## Pt7Ni (Fm-3m, cubic), under uniaxial strain of -2% in the [111] direction
HSEsol results
computed band gap: 0.00 eV

## Pd3Te8 (R-3, rhombohedral), [0001] axis strained by +2.4%, remaining dimensions unchanged
mTASK results
computed band gap: 0.00 eV

## PbSi7C3Ge5 (R3m), at 8 GPa
PBEsol results
computed band gap: 0.00 eV

## In3N2As (I4/mmm, tetragonal)
HSE06 results
computed band gap: 0.00 eV

## Mg2NCl (P-6m2)
LDA results
computed band gap: 0.00 eV

## K2InYI6 (R3)
HSE06 results
computed band gap: 3.45 eV

## Hg6Cu (R-3m, rhombohedral)
PBEsol results
computed band gap: 0.00 eV

## AlNbO4 (P21212, orthorhombic)
GW (G₀W₀@r2SCAN) results
computed band gap: 3.87 eV